Calculated properties

Crystal, Space group, System, Functional, Remark, Result
amorphous InGaZnO4 (cooled at 3 K/ps), -, "O atom (bonded to 1 In, 1 Ga and 1 Zn; to 1 In and 1 Ga without the defect; 3.05 Å from the defect) at an O vacancy (charge 0; the missing O was bonded to 2 In, 1 Ga and 1 Zn; nearest metals Ga at 1.5 Å, Zn at 1.8 Å, In at 2.0 Å, In at 2.5 Å and Zn at 3.3 Å)", HSE06 on r2SCAN geometries, such values missed their lab check; a learned potential made the glass, nuclear quadrupole coupling constant C_Q of ¹⁷O 3.80 MHz
gaseous SiMeF3, -, name: trifluoro(methyl)silane, r2SCAN-D4//ωB97X-D3(BJ), not checked against measurements; the ion is at best metastable, E(neutral) − E(anion) at the anion's equilibrium geometry 1.64 eV
MoCl4 adsorbed on the Si-terminated (10-11) surface of hexagonal MoSi2, -, -, r2SCAN+rVV10//rev-vdW-DF2, "the same calculation in rev-vdW-DF2 missed its lab check; the surface itself rearranges; some starts fell apart, so it may be short-lived", "energy of adsorption (negative = exothermic) -2.47 eV; formation energy relative to Mo(s), HCl(g) and H2(g) -3.30 eV"
interstitial H in amorphous In-Zn-O with an In/Zn atomic ratio of 5/1, -, 174-atom model no. 5, r2SCAN, a learned potential made the glass; not checked against measurements, "E_mean over all O sites − E_min (lowest found), charge state +1 0.85 eV; SD of the energy over all O sites, q = +1 0.34 eV"
bare TiN (100) substrate, -, "surface Ti atom (bonded to 5 N, and to C of the adsorbate; 0.1 Å above the adsorbate-free surface's top heavy atom) beside intact adsorbed W(CO)6, θ = 0.86 nm⁻²", RPBE ΔSCF on r2SCAN+rVV10 geometries, "its lab check passed, but had no case like this; its calibration, in a metal, may not carry over", "Ti 2p3/2 core-level binding energy (CLBE, Fermi-level reference, aligned to one measured peak) 454.70 eV"
gas-phase ion-pair formation e⁻ + TaF5(OMe2) → TaF4(OMe2)⁺ + F⁻ + e⁻, -, -, PBE0-D3(BJ)//ωB97X-D3(BJ), not checked against measurements, minimum energy thermochemically required for the reaction at 0 K 9.16 eV
"HCl/m-ZrO2(-111) at a coverage of 10.5 HCl per nm², starting from the clean surface", -, "removal of one surface atom as ZrCl4(g), simulation cell with a 1.33 nm² cross-section parallel to the surface", HSE06//r2SCAN+rVV10, "not checked against measurements; a rebuilt layer, which a real surface needn't reach; an upper bound", "lowest-energy removal cost among the sites examined, any ligands taken off the surface 1.39 eV"
adsorbate-free Ir(111), -, "Cl atom (bonded to 3 Ir of the surface) of reacted GeCl4 (split into Cl3Ge (on Ir) and Cl (on Ir)), θ = 0.98 nm⁻²", PBEsol ΔSCF on r2SCAN+rVV10 geometries, "its lab check passed, but had no case like this; other products may be lower", "Cl 2p3/2 core-level binding energy (CLBE, Fermi-level reference, aligned to one measured peak) 198.89 eV"
H transfer from adsorbed SiHCl3 to the Si/Ti-terminated C54-TiSi2(131) surface (unit cell with a < b < c) to give SiCl3* and H*, -, -, r2SCAN+rVV10//rev-vdW-DF2, the same calculation in rev-vdW-DF2 missed its lab check; further bonds break past the saddle, "forward barrier Ea,fwd, referenced to the adsorbed reactant 0.27 eV; transition-state energy referenced to the vapour-phase reactant -0.73 eV"
F⁻ + BF2(NH3)⁺ ion-pair channel of gas-phase BF3(NH3) under electron impact, -, -, CCSD(T)//ωB97X-D3(BJ), not checked against measurements; a structure keeps a stray imaginary mode, minimum energy thermochemically required for the reaction at 0 K 9.39 eV
"Si(100)-(2×1) with every dimer capped by one NH2 and one H, the NH2 groups aligned on one side of the row", -, "C atom (in CO; bonded to O, and to N and Si of the surface) of reacted CO (turned into CH2NO (with NH2 from the slab, on Si)), θ = 0.85 nm⁻²", HSE06 ΔSCF on r2SCAN+rVV10 geometries, "not checked against measurements; other products may be lower; less sure, as electrons probably drifted into a level that the hole pulls down", C 1s binding energy shift relative to C bonded to O in gas-phase CO -5.28 eV
cubic RuAl, "Pm-3m, #221", "compressed along the [100] axis, cell otherwise free to relax", r2SCAN, -, change in volume when compressed to 0.8% strain -0.3 %; change in volume when compressed to 2% strain -0.7 %; change in volume when compressed to 4% strain -1.4 %; change in volume when compressed to 6% strain -2.2 %; change in volume when compressed to 8% strain -3.0 %; change in volume when compressed to 10% strain -3.8 %
ethylenediamine-promoted Si–Ge bond hydrolysis of the SiGe cluster model SiH2(GeH3)-GeH3 in water, -, "plus 3 explicit H2O, etchant conc. 1 M, proceeding associatively", ωB97M-V/SMD//B3LYP-D4, this method missed its lab check, "ΔE_elec of the reactant complex vs. separated reactants -28.9 kJ/mol; Eel(TS1, Si-O formation) − Eel(separated reactants) 12.8 kJ/mol; electronic energy of intermediate 1 (adduct) referenced to the infinitely separated reactants -12.8 kJ/mol; electronic energy of the bond-cleaved second intermediate (new substituent at the center) measured from the reactants at infinite separation -18.7 kJ/mol; electronic energy of the third transition state (hydrogen transfer) with respect to the separated reactants 3.6 kJ/mol; electronic energy of the product complex relative to the isolated reactants -84.9 kJ/mol"
vapor-phase elimination of atomic F from SbFBr2 to give SbBr2, -, -, PBE0-D3(BJ)//ωB97X-D3(BJ), not checked against measurements, bond dissociation energy at 0 K 4.39 eV
a stack of amorphous Al2O3 between TiN(001) electrodes with 5.2 more O per nm², -, interface 1, PBEsol, one small model of the interface; the same calculation in HSE06 failed its lab check on electron barriers, valence band offset between the electrode Fermi level and the oxide VBM 1.01 eV
organosilicate glass (SiCOH) with CH2 as a quarter of its bridges (modelled as Si32C16O48H32), -, "reaction Si-O + HF → Si-F + H-O of one molecule with one Si-O bond, at one 1.63 Å bond picked as typical, with the attacked Si bonded to 4 O, and the leaving O to 2 Si at an angle of 128° to the bond", PBE0-D3(BJ) on r2SCAN+rVV10 geometries, the same calculation in r2SCAN+rVV10 missed its lab check on reaction energies; the glass is a bond-switching model, overall reaction energy from the free gas molecule and guest-free glass to the product (negative if downhill) 0.44 eV
"amorphous HfO2 after F-for-OH substitution at 0.8 nm⁻², from an initial OH coverage of 6.7 nm⁻²", -, "reaction OH(surface) + 1/2 F2(g) → F(surface) + 1/2 O2(g) + 1/2 H2(g), simulation cell with a 1.20 nm² cross-section parallel to the surface", r2SCAN+rVV10, not checked against measurements; one patch of a glass that a learned potential made, mean reaction energy between zero coverage and this coverage -1.08 eV
gas-phase dissociative ionization e⁻ + Si(nPr)(OMe) → Si(OMe)⁺ + nPr + 2 e⁻, -, -, CCSD(T)//ωB97X-D3(BJ), not checked against measurements, minimum energy thermochemically required for the reaction at 0 K 9.20 eV
vapor-phase elimination of atomic F from RuHF3 to give RuHF2, -, -, ωB97M-V//ωB97X-D3(BJ), not checked against measurements; a ground state's spin is unsure, bond dissociation energy at 0 K 3.20 eV
O_i in amorphous Ga2O3, -, "EF = Ec, μ = ½E(O2), O_a–O_b peroxo species when q = 0, r(O_a–Ga) = 1.88, 2.15 Å, r(O_b–Ga) = 1.98, 2.08 Å", DD-PBE0, "a learned potential made the glass; not checked against measurements, and a related check on crystals missed; one site in one model", formation energy in charge state 0 0.96 eV; formation energy in charge state -2 -3.73 eV
gaseous SeH(CF3), -, name: hydrido(trifluoromethyl)selenium, ωB97M-V//ωB97X-D3(BJ), -, E(cation//cation) − E(cation//neutral) -0.22 eV
gaseous AlMe2(SiCl3), -, name: dimethyl(trichlorosilyl)aluminium, ωB97X-D3(BJ), -, E_ZPE 2.111 eV
hexagonal Hf5NiSn3, "P6_3/mcm, #193", structure optimized with r2SCAN, LAK, -, ⟨vF⟩ 3.39 ×10⁵ m/s
the reaction CuCl* + H* → Cu* + HCl* on Cu(111), -, -, optB88-vdW//rev-vdW-DF2, "the same calculation in rev-vdW-DF2 missed its lab check; only an estimate, as no saddle converged", activation energy relative to the separately adsorbed reactants 1.15 eV